reduced-density amorphous InGaZnO4 (ρ = 5.24 g cm⁻³), O atom (bonded to 3 In at 2.06 to 2.11 Å), defect-free, melt-quenched sample 6 by LAK on r2SCAN geometries (remark: such values missed their lab check; a learned potential made the glass) -> ¹⁷O quadrupolar coupling constant C_Q 4.47 MHz